Within HISS, InGaBSb3 (Cc) is found to have an electron effective mass of 0.24 electron masses. Na2Li2CaP2 (R-3m) was studied in vdW-DF-cx, where its electron effective mass equals 0.45 electron masses.